## gas-phase reaction GaHF2 → GaF2 + H
CCSD(T)//PBE0-D3(BJ) results
remark: not checked against measurements
enthalpy of bond dissociation at 298 K: 342.6 kJ/mol

## reaction Ni(Me-amd)2* + H* → Ni(Me-amd)* + HMe-amd* on Si-terminated NiSi2(111), HMe-amd: N,N'-dimethylacetamidine, Me-amd: N,N'-dimethylacetamidinate
rev-vdW-DF2 results
remark: this method missed its lab check; the saddle is only one stage's, and another may be higher; DFT didn't follow the whole path
E_a relative to separately adsorbed reactants: 1.29 eV

## Si [#227], Cu_i at the 90° Shockley partial, Burgers vector 1/6⟨112⟩, line along ⟨110⟩, glide plane (111), core structure: glide set, with the single-period reconstruction, one defect per 15.4 Å of line
DFT (r2SCAN) results
remark: this method missed its lab check; the clean core has a lower form, which was corrected for
E_b to the dislocation (E_b > 0 attractive), E_F − E_VBM = 0.08 eV: 0.43 eV
E_b to the dislocation (E_b > 0 attractive), E_F − E_VBM = 0.59 eV: 0.69 eV

## amorphous La2Si2O7, reaction Si-O + H2O → Si-OH + H-O of one molecule with one Si-O bond, at one 1.6 Å bond picked as typical, with the attacked Si bonded to 4 O, and the leaving O to 1 Si and 2 La at angles of 124° and 134° to the bond
transition-state theory on r2SCAN+rVV10 results
remark: not checked against measurements; a learned potential made the glass; other bonds change too; the highest of 3 saddles; includes the molecule's move from another atom, where it may react more easily; rough, as the saddle's unstable mode wasn't resolved; a higher saddle may lie on the way; no tunnelling or back reaction
lg A at 25 °C (prefactor A in s⁻¹, incl. ZPVE contribution): 11.9
lg A at 400 °C (prefactor A in s⁻¹, incl. ZPVE contribution): 12.6
lg A at 900 °C (prefactor A in s⁻¹, incl. ZPVE contribution): 12.8

## Si2N2O [Cmc21], C on N's site next to O on N's site, charge +1, C1 symmetry, atom: the defect's C, with 3 Si as neighbours
HSE06 at r2SCAN's lattice results
highest single-atom vibrational wavenumber with all other atoms frozen: 951 1/cm

## low-density amorphous InGaZnO4 (5.24 g/cm³), Zn atom (neighbours O at 1.83, 1.91 and 2.08 Å; nearest metal Ga at 2.68 Å; 2.15 Å from the defect) at an O vacancy (charge +1; the missing O was bonded to 2 Ga and 2 Zn; nearest metals Ga at 1.7 Å, Zn at 2.1 Å, Zn at 2.3 Å, Ga at 2.6 Å and Zn at 3.5 Å)
LAK on r2SCAN geometries results
remark: not checked against measurements; a learned potential made the glass; the structure isn't a minimum in HSE06; the isotropic part lacks core polarization; this form is never the stable one in HSE06
isotropic part of the ⁶⁷Zn hyperfine interaction: 24.5 MHz
smallest-magnitude principal value of the ⁶⁷Zn hyperfine tensor: 17.4 MHz
⁶⁷Zn hyperfine principal value (intermediate in magnitude): 21.9 MHz
⁶⁷Zn HFC tensor principal value of greatest magnitude: 34.3 MHz

## chlorinated monoclinic HfO2(-111), with 9.2 Cl per nm², reaction HfH3* + Cl* + H2(g) → HfH4* + HCl(g) at a top Hf atom (originally bonded to 4 O and 3 Cl), 1.31 nm² cell
ωB97M-V//r2SCAN+rVV10 results
remark: not checked against measurements; includes the strain of a crowded layer; may include a rearrangement of the surface
ligand uptake energy (negative = exothermic): 1.81 eV

## gas-phase electron-impact dissociative ionization FeI2(CO)2 + e⁻ → I⁺ + FeI(CO)2 + 2e⁻
ωB97M-V//ωB97X-D3(BJ) results
remark: not checked against measurements; includes a large, rough spin-orbit shift; a ground state's spin is unsure
0 K thermochemical limit for the reaction: 12.35 eV

## reaction of OH⁻ with Ge(OSiH3)2(SiH3)-SiH3 in water, breaking the Ge–Si bond (cluster model of native-oxide-covered SiGe), with 3 extra explicit water molecules and 1 M etchant, via an associative route
ωB97M-V/SMD//B3LYP-D4 results
remark: this method missed its lab check
relative Gibbs energy of the pre-reactive complex (25 °C, separated reactants as zero): 27.1 kJ/mol
ΔG at 25 °C from the separated reactants to the first transition state (Ge–O bond formation with hydrogen transfer): 29.4 kJ/mol
G_rel of the 1st intermediate (adduct, T = 25 °C, referenced to separated reactants): -5.2 kJ/mol
Gibbs free energy of the second intermediate (bond cleaved, new group on the central atom) relative to the separated reactants at 25 °C: 66.7 kJ/mol
Gibbs free energy change at 25 °C from the isolated reactants to the third transition state (transfer of hydrogen): 68.8 kJ/mol
ΔG of the product complex vs. separated reactants (25 °C): -26.2 kJ/mol

## a Si dangling bond (backed by two O and one Ge) near the interface of SiO2 on Ge(001), 1.1 Å into the amorphous SiO2 from interface 2, total charge 0, reaction: Si• + H2O → Si-OH + H
LC-ωPBE results
remark: one path at one site in one model; the bonds that change differ from those named; the released atom ends up bonded, not free; an end point may not be fully relaxed; more than one step, with one saddle converged; the path dips below its end; not checked against measurements
back-reaction barrier, E_b,rev: 1.04 eV

## gaseous FeF2(CO), name: carbonyldifluoroiron
binary-encounter-Bethe (BEB) theory on Hartree-Fock orbitals with an ωB97M-V threshold results
remark: not checked against measurements; Hartree-Fock's electronic state may differ from DFT's
total electron-impact ionization cross section at 12 eV: 0.0313 Å²
total electron-impact ionization cross section at 15 eV: 0.103 Å²
total electron-impact ionization cross section at 20 eV: 0.946 Å²
total electron-impact ionization cross section at 30 eV: 3.12 Å²
total electron-impact ionization cross section at 50 eV: 5.54 Å²
total electron-impact ionization cross section at 70 eV: 6.60 Å²

## fluorine incorporated in place of oxygen in an amorphous oxide of In, Ga and Zn in the atomic ratio 1:3:2, O site originally coordinated by Ga (1.87 Å) and two In (2.07, 2.07 Å), E_F at the CBM, referenced to ½F2 and ½O2
HISS results
remark: a learned potential made the glass; not checked against measurements; one site in one model; the ion has left its site, so it's more like an interstitial near a neutral vacancy
defect formation energy E^f[X^q] for q = -1: -0.18 eV

## m-ZrO2, Sn_i migration, path: the lowest for long-range travel along one line, charge 0
hybrid DFT (HSE06) results
remark: not checked against measurements
migration energy ΔE_m: 2.09 eV

## polar orthorhombic (Pca21) Hf0.5Zr0.5O2 with B on 12.5% of the cation sites and compensating vacancies on 3.12% of the O sites, stress-free, one quasi-random Hf14Zr14B4O62 cell, single domain, axis 1 the long one and 3 along the polarization as counted from fluorite
DFT (r2SCAN) results
remark: not checked against measurements
piezoelectric modulus d33: -1.6 pm/V
piezoelectric modulus d31: -4.7 pm/V
piezoelectric modulus d32: -0.5 pm/V
piezoelectric modulus d15: -4.1 pm/V
piezoelectric modulus d24: 4.4 pm/V
d33,f (clamped film, along c): -2.95 pm/V

## gas-phase ion-pair formation e⁻ + ZnEtBr → ZnEt⁺ + Br⁻ + e⁻
B2GP-PLYP-D3(BJ)//ωB97X-D3(BJ) results
remark: not checked against measurements
0 K thermochemical limit for the reaction: 7.74 eV

## hydroxylated α-Al2O3(0001), with 15.3 bridging OH per nm², reaction O-H* + Ta(NMe2)5 → O-Ta(NMe2)4* + HNMe2 (first ligand exchange), 1.37 nm² cell
rev-vdW-DF2//r2SCAN+rVV10 results
remark: not checked against measurements; includes a rearrangement after desorption; other bonds change too
ΔE_des of the gaseous product: -0.53 eV

## a-Si3N4 surface bearing 4.3 NH2 groups and 4.3 NH groups per nm², reaction [C6H5S]* + Ru(tmm)(CO)3 → [C6H5S]Ru(tmm)(CO)2* + CO (Ru(tmm)(CO)3 = tricarbonyl(trimethylenemethane)ruthenium) at a full inhibitor layer of benzenethiol (bound by PhSH + NH2* → C6H5S* + NH3; 3.4 per nm²), less one molecule per cell,, slab cell with a surface area of 1.16 nm²
rev-vdW-DF2//r2SCAN+rVV10 results
remark: not checked against measurements; its edge-sharing tetrahedra may be unusually reactive; one patch of a glass that a learned potential made; the slab has a lower form
reaction energy from the separated reactants to the adsorbed products: 1.68 eV
reaction energy including product desorption, relative to the separated reactants: 1.68 eV

## aqueous cleavage of the Hf-O bond of Hf(OH)3-OTi(OH)3 (a cluster model of doped or mixed HfO2) by acid hydrolysis with H3O⁺, 3 more waters included explicitly, 1 mol dm⁻³ etchant, proceeds by hydrolysis
r2SCAN-D4/SMD//B3LYP-D4 results
remark: this method missed its lab check; includes the metal's uptake of water; the metal may hold too few waters; forms with a further bridge, which can be much lower, were left out
relative Gibbs energy of the pre-reactive complex (25 °C, separated reactants as zero): -68.9 kJ/mol
free energy barrier to Hf–O bond breaking measured from the isolated reactants at 25 °C: 0.7 kJ/mol
ΔG of the product complex vs. separated reactants (25 °C): -45.0 kJ/mol

## Cr(H2O)6³⁺ (aq), octahedral, S = 3/2
B3LYP-D4/C-PCM with no outer waters results
bond distance d(O–H) for the H with the most positive atomic charge: 0.974 Å
zero-point energy: 400.4 kJ/mol
coordination number of Cr: 6

## Cu [#225], mode I cleavage on (111), split where the atomic layer spacing is 2.06 Å
DFT (r2SCAN) results
decohesion energy without relaxation at a separation of 1.4 Å beyond the equilibrium interplanar spacing: 2.325 J m⁻²
decohesion energy without relaxation at a separation of 1.9 Å beyond the equilibrium interplanar spacing: 2.722 J m⁻²
decohesion energy without relaxation at a separation of 2.6 Å beyond the equilibrium interplanar spacing: 2.996 J m⁻²
decohesion energy without relaxation at a separation of 3.6 Å beyond the equilibrium interplanar spacing: 3.117 J m⁻²
unrelaxed cleavage energy at full separation: 3.150 J m⁻²

## bare Mo(110), O atom (bonded to Mo, and to 3 Mo of the surface) of intact adsorbed MoO2Cl2, coverage 0.89 per nm²
r2SCAN+rVV10 results
remark: partly dissociated, with a bond stretched by over 18%; at best metastable, as a reacted form is lower
bond distance R(O–Mo): 2.07 Å
shortest O–Mo bond length to the surface: 2.09 Å
longest adsorbate–surface O–Mo bond: 2.19 Å
height z (z = 0 at the top heavy atom of the adsorbate-free surface): 1.4 Å

## zinc blende Si0.5Ge0.5 [#216], P_Ge-v_Si, an ordered alloy, charge -2, spin 1/2, about Cs symmetry, nucleus: Ge with 4 Si at 2.41 to 2.44 Å, 4.19 Å from the atom with the most spin, mean of 2 alike
hybrid DFT (HSE06) results
Voronoi spin population of the atom: 0.031 electrons
integrated s spin density inside the atomic PAW sphere: 0.004 electrons
N_p↑ − N_p↓ in the atom's PAW sphere: 0.015 electrons
d-projected spin magnetization within the atom's PAW sphere: 0.001 electrons

## chlorine incorporated in place of oxygen in an amorphous oxide of In, Ga and Zn in the atomic ratio 4:1:1, O site, original bond lengths 2.02 Å (Zn) and 2.16, 2.16, 2.39 Å (In)
hybrid DFT (HSE06) results
remark: a learned potential made the glass; not checked against measurements; one site in one model
(-1/+1) thermodynamic transition level below the conduction band edge: -0.96 eV

## Ru (0001), bare, reaction Hacac → C5H7O2* + H* (by C-H scission; Hacac = acetylacetone (enol)), slab cell with a surface area of 1.01 nm²
r2SCAN+rVV10 results
remark: not checked against measurements
reaction energy before product desorption, relative to the separated reactants, with the surface annealed: -3.00 eV

## bare NiO(100), etch step *Ni + *OH + HCl(g) → *Ni-Cl + H2O(g) (HCl turning OH into H2O; once the site has reacted with 1 HCl), 1.38 nm² cell
ωB97M-V//r2SCAN+rVV10 results
remark: not checked against measurements; a barrierless path may exist; no Hubbard U
forward activation barrier starting from the adsorbed reactant: 0.93 eV
relative energy of the transition state, with the separated reactants as zero: 0.37 eV
reverse activation barrier relative to the adsorbed products: 0.08 eV

## am-In2O3, In atom (neighbours O at 2.06, 2.10, 2.17, 2.20 and 2.44 Å; nearest metal In at 3.29 Å; 1.91 Å from the defect) at an O vacancy (charge +1; the missing O was bonded to 4 In; nearest metals In at 1.9 Å, In at 2.2 Å, In at 2.3 Å, In at 2.6 Å and In at 3.6 Å)
HSE06 on r2SCAN geometries results
remark: a learned potential made the glass; it may ionize in a larger cell; this form is never the stable one in HSE06
local s spin magnetization inside the PAW sphere: 0.029 electrons
n_p↑ − n_p↓ within the atomic PAW sphere: 0.022 electrons
local d spin magnetization in the PAW sphere: 0.005 electrons

## adsorbed W(CH3)2(CH) on W(110)
optB88-vdW//rev-vdW-DF2 results
remark: the same calculation in rev-vdW-DF2 missed its lab check
E_f [reference phases: W(s), CH4(g), H2(g)]: 1.25 eV

## Si dangling bond (back-bonded to two Ge and one O) near the HfO2/SiO2/Si0.75Ge0.25(001) interface with Si0.75Ge0.25 strained to Si, 0.4 Å into the Si0.75Ge0.25 from interface 4, the lower (001) face of Si0.75Ge0.25 against SiO2, total charge 0, reaction: among the atoms of Si-Cl + H2O, a step that breaks Si-Cl and forms Si-O, Hf-Cl and Cl-H
HSE06 + transition-state theory with a kT/h prefactor results
remark: one path at one site in one model; a more direct path may be much lower; not checked against measurements
zero-point-corrected log10 of the reverse reaction rate in s⁻¹ at 125 °C: -5.8
zero-point-corrected log10 of the reverse reaction rate in s⁻¹ at 400 °C: 2.1

## thermal atomic layer deposition of iridium on the Ir(111) surface from Ir(Me-amd)(CO)2 and N2H4, doses: 10 Pa for 2 s then 100 Pa for 10 s, with 5 s purges, Me-amd: N,N'-dimethylacetamidinate
a mean-field microkinetic model on RPBE//rev-vdW-DF2 (worse than guessing on published processes) results
remark: this model missed its lab check; the model has no sink for the precursor's carbon, so any that stays limits growth; unlimited, CVD-like growth from an endless supply of gas, with solid C favoured; not yet steady
net Ir growth per cycle at 200 °C: 0.28 atoms/nm²

## wurtzite AlN [P63mc], As on N's site, charge +2, 2 unpaired electrons
hybrid DFT (HSE06) results
remark: rough, as its electronic state depends on the k-points
on-site IFC of As (softest axis): 10.6 eV/Å²
on-site IFC of As (intermediate axis): 11.3 eV/Å²
on-site force constant of As along the stiffest direction: 14.0 eV/Å²

## gaseous InCl2(OH), name: dichloro(hydroxo)indium
ωB97M-V//ωB97X-D3(BJ) results
remark: not checked against measurements
vertical ionisation energy (VIE): 11.69 eV
IE_ad: 10.62 eV
vertical first electron affinity: 0.81 eV
adiabatic EA: 2.09 eV
E(neutral) − E(anion) at the anion's equilibrium geometry: 3.21 eV

## amorphous multicomponent oxide with In, Ga and Zn cations in a mole ratio of 3:2:1, O atom (bonded to 1 In, 1 Ga and 1 Zn at 1.82 to 2.08 Å), pristine structure from quench run 1
DFT (r2SCAN) results
remark: such values missed their lab check; a learned potential made the glass
¹⁷O quadrupole coupling C_Q (eQV_zz/h): 5.81 MHz
asymmetry η_Q of the quadrupole coupling tensor: 0.22